DFT results

transition-state theory on HSE06-D3(BJ)//r2SCAN+rVV10 run on methylated amorphous SiO2 (a model of SiOCH), with 2.8 Si-CH3 and 1.4 OH per nm², reaction [C4H11O3Si]* + Ru(tmm)(CO)3 → [C4H11O3Si]Ru(tmm)(CO)2* + CO (Ru(tmm)(CO)3 = tricarbonyl(trimethylenemethane)ruthenium) at a full inhibitor layer of butyltrihydroxysilane (bound by Si(nBu)(OH)3 → SiC4H11O3* + H*; 2.8 per nm²), less one molecule per cell,, 1.45 nm² cell, gas at 10 Pa (remark: not checked against measurements; an unconfirmed saddle; one patch of a glass that a learned potential made; the slab may have a lower form; with estimated vibrations) finished: Arrhenius E_a of the reaction from the adsorbed state at 250 °C = 2.04 eV, lg(k/s⁻¹) for the reaction starting from the adsorbed state, 250 °C = -6.5, log10 k_r (reverse reaction, k_r in s⁻¹) at 250 °C = 7.5, log10 γ (γ = reaction probability per collision) at 250 °C = -17.4